compound, symmetry, case, method, remark, result
HfTi3Pd2, P4mm, -, r2SCAN+rVV10, -, "near-Fermi-level density of states (DOS, window half-width ≈ 0.2 eV) 0.626 states/eV per atom"
PdNiP, -, "film with its surfaces parallel to the (100) planes, thickness ≈ 14 Å, indices referred to the ordered cell, Pt substituted for the outermost Ni", HSE06, -, "near-Fermi-level density of states (DOS, window half-width ≈ 0.2 eV) 0.296 states/eV per atom"
Co3PtNi3, P63/m, "(0001) surface, 8.2 Å film", r2SCAN, -, "near-Fermi-level density of states (DOS, window half-width ≈ 0.2 eV) 0.974 states/eV per atom; spin polarisation in the vicinity of the Fermi level -70.05 %; largest atomic spin magnetic moment 2.100 μB"
Ta2W3, P4/mmm, "(110) surface, 9.0 Å film", HSE06, -, "near-Fermi-level density of states (DOS, window half-width ≈ 0.2 eV) 0.553 states/eV per atom"
FePt2Ga, I4/mmm, "(100) surface, 3.9 Å film", PBEsol+SOC, -, "near-Fermi-level density of states (DOS, window half-width ≈ 0.2 eV) 0.902 states/eV per atom; largest atomic spin magnetic moment 3.150 μB; maximum on-site orbital magnetic moment (absolute value) 0.090 μB"
D1a MoNi4, -, "(100)-oriented surface, 11.3 Å thick film", HSE06, -, "near-Fermi-level density of states (DOS, window half-width ≈ 0.2 eV) 0.494 states/eV per atom"
trigonal Co2AuCu3Sn6, P312, "(11-20)-oriented surface, 7.0 Å thick film", r2SCAN, -, "near-Fermi-level density of states (DOS, window half-width ≈ 0.2 eV) 0.447 states/eV per atom"
tetragonal ScZr8, I4/mmm, "(001)-oriented surface, 4.4 Å thick film", PBEsol, doubtful, "near-Fermi-level density of states (DOS, window half-width ≈ 0.2 eV) 1.290 states/eV per atom"
tetragonal Nb3Ru4Al, P4/mmm, "(110)-oriented surface, 8.7 Å thick film", HISS, doubtful, "near-Fermi-level density of states (DOS, window half-width ≈ 0.2 eV) 0.358 states/eV per atom"
tetragonal YScAuAg, P4mm, -, PBEsol, -, "near-Fermi-level density of states (DOS, window half-width ≈ 0.2 eV) 0.741 states/eV per atom; mean carrier speed at the Fermi energy 4.284 10⁵ m/s; shear modulus (VRH average) 36.12 GPa; E_Hill 95.98 GPa; single-crystal elastic constant C11 132.0 GPa; single-crystal elastic constant C12 68.31 GPa"
tetragonal Zr4Al, I4/m, -, HSE06, -, "near-Fermi-level density of states (DOS, window half-width ≈ 0.2 eV) 0.992 states/eV per atom"
SrPdAuAs2, -, "film with its surfaces parallel to the (100) planes, ~9 Å thick, indexed on the ordered crystal's axes", HSE06, -, "near-Fermi-level density of states (DOS, window half-width ≈ 0.2 eV) 0.296 states/eV per atom"
tetragonal Au8Sn, I4/mmm, "(100)-oriented surface, 8.8 Å thick film", PBEsol, -, "near-Fermi-level density of states (DOS, window half-width ≈ 0.2 eV) 0.309 states/eV per atom"
tetragonal GdCoSi3, I4mm, "(100)-oriented surface, 4.0 Å thick film", PBEsol, -, "near-Fermi-level density of states (DOS, window half-width ≈ 0.2 eV) 0.840 states/eV per atom; spin polarisation in the vicinity of the Fermi level -2.34 %; largest atomic spin magnetic moment 6.951 μB"
monoclinic Ca2Fe2Ge2N, C2/m, "(010)-oriented surface, 3.9 Å thick film", HSE06, -, "near-Fermi-level density of states (DOS, window half-width ≈ 0.2 eV) 0.256 states/eV per atom"
monoclinic Ca3Cu4Si2, C2/m, "(010)-oriented surface, 4.0 Å thick film", PBEsol, -, "near-Fermi-level density of states (DOS, window half-width ≈ 0.2 eV) 0.591 states/eV per atom"